First-principles data

formula	symmetry	case	theory	result
Mo2WTa	P2/m, monoclinic	+1% biaxial strain in the (001) plane	EAM (force field)	cell volume per atom 16.4 A^3/atom
Ge3Si3N8	R3, rhombohedral	-3.6% biaxial strain in the (0001) plane	PBEsol	ε_⊥ (normal to the (0001) plane) 2.024 %